formula, space group, case, method, remark, E_surf [J/m²]
perovskite KNiF3, Pm-3m, (210) surface, r2SCAN+U, -, 0.85
TaNiB2, Pnma, "(101) surface, no spin", r2SCAN, -, 3.09
(210) InNd₃C surface, "Pm3̄m, cubic", -, r2SCAN, -, 1.16
(211) zinc-blende BP surface, "F4̄3m, cubic", -, r2SCAN, may be polar, 2.45